DFT results

With HSE06, we obtain for the As_C-Cᵢ associate in diamond (carbon) (charge 0, spin 1/2, about Cs symmetry, nucleus: C with 4 C at 1.45 to 1.59 Å, 2.27 Å from the atom with the most spin, mean of 2 alike) (remark: its atoms moved far from the named sites) a smallest-magnitude principal value of the ¹³C hyperfine tensor of 26.8 MHz, a ¹³C hyperfine tensor eigenvalue with the second-largest absolute value of 27.5 MHz, a largest-magnitude principal value of the ¹³C hyperfine tensor of 37.6 MHz and a core-polarization contribution to the ¹³C isotropic hyperfine coupling constant of -2.68 MHz.